First-principles data

Crystal  Case  Functional  Remark  Adsorption energy of the reacted state relative to the gas-phase molecule (negative if exothermic) [eV]
F2* on m-HfO2(001) fluorinated with 7.6 bridging F per nm²  coverage 0.95 per nm², reacted: split into 2 × F (on Hf), 1 F-F bond opened  r2SCAN+rVV10  not checked against measurements; one of several forms of this termination; the surface is metastable, as it has a lower form; other products may be lower  -3.50